Computed values

At the MACE-MPA-0 (machine-learned potential) level, Mn5Si2Al (I4/mmm) shows an average volume per atom of 11 Å³/atom.
According to r²SCAN, BaSrHg2Sb2 (P-3m1) (at 6 GPa) has an average volume per atom of 28 Å³/atom.
At the PBEsol level, V$_{3}$Zn$_{2}$ (I4/mmm) (+0.5% uniaxial strain along [110]) shows an average volume per atom of 13 Å³/atom.
According to SevenNet-l3i5 (machine-learned potential), Sn3SbO4F3 (R3) has an average volume per atom of 20 Å³/atom.